| compound | system | theory | remark | solute contribution to the specific grain boundary resistance [fΩ m²] | Sharvin-corrected specific resistance [fΩ m²] | mean electron reflectance [%] | Landauer–Büttiker conductance per unit area [×10¹⁵ S/m²] |
|---|---|---|---|---|---|---|---|
| Mo at the Σ3 (111)[1-10] symmetric tilt grain boundary (coherent twin) in fcc Ir | substituting for Ir, 3.12 solute atoms per nm² | PBEsol + Landauer transport | the same calculation in r2SCAN missed its lab check on pure metals' clean boundaries; may not be converged | 0.163 | 0.260 | 33.2 | 1.276 |
| Al substituting for Si at the Σ3 (112)[1-10] symmetric tilt grain boundary in fluorite CoSi2 | 0.96 solute atoms per nm² | r2SCAN + Landauer transport | this method missed its lab check on pure metals' clean boundaries; may not be converged | 0.080 | 1.78 | 59.1 | 0.3313 |
| F at the Σ5 (210)[001] symmetric tilt grain boundary in bcc W | substituting for W, 1.11 solute atoms per nm² | PBEsol + Landauer transport | the same calculation in r2SCAN missed its lab check on pure metals' clean boundaries; the functionals differ widely on the added resistance; may not be converged | -0.1 | 1.23 | 53.4 | 0.4348 |